Calculated properties

Formula & Space group & Case & experiment & Functional & Remark & Result \\
\hline
ThCr2Si2-type SmCo2Si2 & - & - & - & PBEsol & - & K$_{0}$ 154 GPa \\
BiAl2Se4 & P4/nnc & - & - & HSEsol & - & calculated E$_{g}$ (direct) 3.03 eV; calculated band-gap energy (incl. SOC) 2.12 eV; crystal density 5.16 g/cm3; energy relative to competing phases -29 meV atom⁻¹ \\
orthorhombic PbSnS$_{2}$ & Pmc2$_{1}$ & - & PbSnS2 (Pnma): optical gap 1.05 eV; PbSnS2 (teallite, GeS type, Pnma): density 6.501 g/cm³ (298 K, X-ray diffraction) & HSE06+D3 & - & calculated E$_{g}$ (direct) 1.46 eV; calculated band-gap energy (incl. SOC) 0.69 eV; crystal density 6.75 g/cm3; energy relative to competing phases -3 meV atom⁻¹ \\
Sr23Hf4TiO32 & Cmmm & - & - & r2SCAN0 & the magnetic order is undecided & magnetic moment per atom 0.03 Bohr magnetons per atom \\
MgB12C2 & Pm & - & - & r²SCAN & - & V/N 7.9 Å3/atom \\
B1 MgO & - & - & bulk modulus 160.3 GPa (ground-state structure, not zinc-blende) & r²SCAN & - & K$_{0}$ 167 GPa \\
orthorhombic Nb$_{3}$GaC & Cmcm & (130) surface plane & - & RPBE & - & adsorption energy of atomic oxygen at the GGA-RPBE level -1.98 eV \\
Hf5Al3N & P63/mcm & (10-12) surface & - & r²SCAN & - & surface energy 2.10 J m⁻² \\